Compound & Symmetry & Method & Enthalpy of formation [eV atom⁻¹] \\
\hline
CsNa$_{2}$CuBr$_{4}$ & Cmcm & r2SCAN+rVV10 & -1.49 \\